rubidium sodium tin phosphide RbNaSn₂P₂ [P6̄m2], gap: HSE06, wavelength: 589, thickness: 500
functional: r²SCAN with independent particles and HSE06's gap
independent-particle electronic dielectric constant: 9.23

RaHgTeS [P6₃mc]
functional: r²SCAN with independent particles and vdW-DF-cx's gap
independent-particle electronic dielectric constant: 9.86
variation of the optical absorption onset with polarisation: 0.35 eV

BiSCl [P3m1]
functional: r²SCAN+rVV10 with independent particles and r²SCAN+rVV10's gap
independent-particle electronic dielectric constant: 7.40
variation of the optical absorption onset with polarisation: 0.08 eV

K₂SnGeH₆ [Pm], gap: G0W0, wavelength: 1550, thickness: 500
functional: r²SCAN+rVV10 with independent particles and G0W0's gap
independent-particle electronic dielectric constant: 3.73

delafossite CuGaO₂ [R3̄m], gap: HSE06, wavelength: 589, thickness: 500
functional: r²SCAN with independent particles and HSE06's gap
independent-particle electronic dielectric constant: 4.55

Ta2Pt3S8 [Pbam]
functional: an independent-particle absorption spectrum (r²SCAN, shifted to HSE06's gap)
independent-particle electronic dielectric constant: 10.76
Δn(ω→0) in the IPA: 0.160
independent-particle refractive index in the long-wavelength limit: 3.28
variation of the optical absorption onset with polarisation: 0.20 eV
theoretical offset of the absorption edge above E_g: 0.22 eV

As₈O₁₁ [P1]
functional: r²SCAN with independent particles and G0W0's gap
independent-particle electronic dielectric constant: 3.59
Abbe number: 29.7
variation of the optical absorption onset with polarisation: 0.38 eV
absorption coefficient at 230 nm: 26.57 per μm

AcSeBr [P2₁/c]
functional: r²SCAN with independent particles and HSE06's gap
independent-particle electronic dielectric constant: 4.50
Abbe number: 17.9
variation of the optical absorption onset with polarisation: 0.60 eV
absorption coefficient at 589 nm: 0.00 per μm

barium magnesium phosphide BaMg₂P₂ [P3̄m1]
functional: an independent-particle absorption spectrum (r²SCAN, shifted to HSE06's gap)
independent-particle electronic dielectric constant: 7.07
Δn(ω→0) in the IPA: 0.059
independent-particle refractive index in the long-wavelength limit: 2.66
variation of the optical absorption onset with polarisation: 0.00 eV
theoretical offset of the absorption edge above E_g: 0.71 eV

BaAlSnH [P3m1]
functional: r²SCAN with independent particles and G0W0's gap
independent-particle electronic dielectric constant: 12.03

barium gallium tin hydride BaGaSnH [P3̄m1]
functional: r²SCAN with independent particles and G0W0's gap
independent-particle electronic dielectric constant: 16.15

Sr₃(BO₃)₂ [R3̄c]
functional: r²SCAN+rVV10 with independent particles and HSE06's gap
independent-particle electronic dielectric constant: 2.89
Abbe number: 65.3
variation of the optical absorption onset with polarisation: 0.37 eV
absorption coefficient at 589 nm: 0.00 per μm

cesium beryllium arsenide CsBeAs [P6₃/mmc]
functional: r²SCAN+rVV10 with independent particles and HSE06's gap
independent-particle electronic dielectric constant: 6.78
variation of the optical absorption onset with polarisation: 0.54 eV
photovoltaic efficiency limit for an absorber thickness of 500 nm: 22.0 %
absorption coefficient at 589 nm: 6.37 per μm

TeBr2Cl2 [C2/c]
functional: r²SCAN+rVV10 with independent particles and HSE06's gap
independent-particle electronic dielectric constant: 4.84
Abbe number: 10.9
variation of the optical absorption onset with polarisation: 0.05 eV
absorption coefficient at 589 nm: 0.00 per μm

Li₂GeSeS₂ [Cmc2₁]
functional: r²SCAN+rVV10 with independent particles and HSE06's gap
independent-particle electronic dielectric constant: 4.85
Abbe number: 15.1
variation of the optical absorption onset with polarisation: 0.28 eV
absorption coefficient at 589 nm: 0.00 per μm

sodium strontium rhenium oxide NaSr₂ReO₆ [I4/m]
functional: r²SCAN with independent particles and HSE06's gap
independent-particle electronic dielectric constant: 4.55
Abbe number: 14.5
variation of the optical absorption onset with polarisation: 0.08 eV
photovoltaic efficiency limit for an absorber thickness of 500 nm: 0.5 %
absorption coefficient at 589 nm: 0.00 per μm

cesium nickel phosphide Cs₂NiP₂ [Cmcm]
functional: r²SCAN with independent particles and r²SCAN's gap
independent-particle electronic dielectric constant: 8.28
variation of the optical absorption onset with polarisation: 0.16 eV

K₂TeCl₄ [P4/mmm]
functional: an independent-particle absorption spectrum (r²SCAN, shifted to HSE06's gap)
independent-particle electronic dielectric constant: 3.33
variation of the optical absorption onset with polarisation: 0.28 eV
theoretical offset of the absorption edge above E_g: 2.43 eV

Hg₃TiGeF₁₀ [P2₁]
functional: r²SCAN with independent particles and HSE06's gap
independent-particle electronic dielectric constant: 3.43
Abbe number: 10.0
variation of the optical absorption onset with polarisation: 0.42 eV
absorption coefficient at 589 nm: 0.00 per μm

calcium magnesium gallium phosphide CaMgGaP₂ [R3̄m]
functional: r²SCAN+rVV10 with independent particles and r²SCAN+rVV10's gap
independent-particle electronic dielectric constant: 9.75
variation of the optical absorption onset with polarisation: 0.88 eV

Y6PtI10 [P-1]
functional: r²SCAN+rVV10 with independent particles and HSE06's gap
independent-particle electronic dielectric constant: 7.03
variation of the optical absorption onset with polarisation: 0.05 eV
photovoltaic efficiency limit for an absorber thickness of 30 nm: 14.7 %
absorption coefficient at 589 nm: 12.00 per μm

SnBrF [P4/nmm]
functional: r²SCAN with independent particles and HSE06's gap
independent-particle electronic dielectric constant: 5.26
Abbe number: 14.2
variation of the optical absorption onset with polarisation: 0.19 eV
photovoltaic efficiency limit for an absorber thickness of 500 nm: 0.4 %
absorption coefficient at 589 nm: 0.00 per μm

indium gallium selenide InGa₃Se₄ [R3m], gap: HSE06, wavelength: 589, thickness: 500
functional: r²SCAN+rVV10 with independent particles and HSE06's gap
independent-particle electronic dielectric constant: 7.33

γ-SnF2 [P41212]
functional: r²SCAN with independent particles and HSE06's gap
independent-particle electronic dielectric constant: 3.25
Abbe number: 20.9
variation of the optical absorption onset with polarisation: 0.02 eV
photovoltaic efficiency limit for an absorber thickness of 500 nm: 0.0 %
absorption coefficient at 589 nm: 0.00 per μm